[HSE06] In₃Ag₈ (110) surface (space group C2/m), slab thickness = 7.4 Å (remark: doubtful: it includes the strain energy of another functional's geometry): surface energy = 0.78 J/m2
[HSE06] ZnCd₂Mg₂S₅ (100) surface (space group Imm2), slab thickness = 6.0 Å: surface energy = 0.53 J/m2
[MACE-MPA-0 (machine-learned potential)] LaCa₅N₄ (100) surface (space group C2/m), slab thickness = 7.6 Å: surface energy = 0.47 J/m2
[HISS] Al₃GaN₂P₂ (112̄0) surface (space group P3m1), slab thickness = 3.5 Å (remark: doubtful: it includes the strain energy of another functional's geometry): surface energy = 0.41 J/m2
[GAM] Sc5Bi (space group Cmmm), (100) surface, 6.7 Å film (remark: doubtful: it includes the strain energy of another functional's geometry): surface energy = 1.25 J/m2
[vdW-DF-cx] NbAlC₂ (112̄0) surface (space group R3̄m), slab thickness = 9.3 Å (remark: doubtful: it includes the strain energy of another functional's geometry): surface energy = 3.10 J/m2
[LDA] ordered MgS₀.₅Se₀.₅ (100) surface (space group Pmmn), slab thickness = 7.5 Å (remark: doubtful: it includes the strain energy of another functional's geometry): surface energy = 1.06 J/m2
[PET-OMat-S (machine-learned potential)] TiCuGeSi (space group P4/nmm), (101) surface, 10.0 Å film: surface energy = 1.61 J/m2
[MACE-MPA-0 (machine-learned potential)] Nb₅Ta₈ (100) surface (space group P1̄), slab thickness = 10.5 Å: surface energy = 2.35 J/m2
[optB86b-vdW] BiGaNi₂Hf₂ (100) surface (space group I4̄2d), slab thickness = 8.5 Å (remark: doubtful: it includes the strain energy of another functional's geometry): surface energy = 1.91 J/m2
[SevenNet-l3i5 (machine-learned potential)] In₂Zr₄N (110) surface (space group I4₁/amd), slab thickness = 7.8 Å: surface energy = 1.29 J/m2
[PET-OMAD-S (machine-learned potential)] VTi₂WC₄ (112̄0) surface (space group R3m), slab thickness = 4.5 Å: surface energy = 3.57 J/m2
[optPBE-vdW] MgScPd4Ga2 (space group R-3m), (10-10) surface, 5.1 Å film (remark: doubtful: it includes the strain energy of another functional's geometry): surface energy = 1.25 J/m2
[WC] Ir₂RhTe₆ (110) surface (space group C2/m), slab thickness = 7.9 Å (remark: doubtful: it includes the strain energy of another functional's geometry): surface energy = 1.12 J/m2
[PBEsol] In₃Zr₂Sc (100) surface (space group Cmmm), slab thickness = 4.4 Å: surface energy = 1.36 J/m2
[LDA] PtPd (space group P-6m2), (11-20) surface, 12.2 Å film (remark: doubtful: it includes the strain energy of another functional's geometry): surface energy = 2.30 J/m2